First-principles data

r2SCAN+rVV10 on rescaled rev-vdW-DF2 geometries gives Al-doped Pd(111) (one substitutional Al in the topmost layer) (remark: the same calculation in rev-vdW-DF2 missed its lab check on pure metals) a substitution energy (Al taken from solid Al, Pd returned to solid Pd) of -2.75 eV and a segregation energy (from the like site 4.5 Å deep, negative if this site is favored) of 0.16 eV. BEEF-vdW on rescaled rev-vdW-DF2 geometries predicts that one W atom filling a single Nb vacancy 3.3 Å beneath the Si-terminated (10-12) facet of NbSi2 (remark: the same calculation in rev-vdW-DF2 missed its lab check on pure metals) has a substitution energy (W taken from solid W, Nb returned to solid Nb) of 0.69 eV and a segregation energy (from the like site 4.1 Å deep, negative if this site is favored) of -0.02 eV. DFT-r2SCAN predicts that B-for-Ta substitution in amorphous Ta36Si14N50 (mean over sites) (remark: not checked against measurements; a learned potential made the glass; only 1 site gave a value) has a substitution energy (against bulk B and bulk Ta) of 1.44 eV. RPBE on rescaled rev-vdW-DF2 geometries predicts that Cu-doped Rh(111) (one substitutional Cu in the topmost layer) (remark: the same calculation in rev-vdW-DF2 missed its lab check on pure metals) has a substitution energy (Cu taken from solid Cu, Rh returned to solid Rh) of -0.04 eV and a segregation energy (from the like site 4.3 Å deep, negative if this site is favored) of -0.49 eV.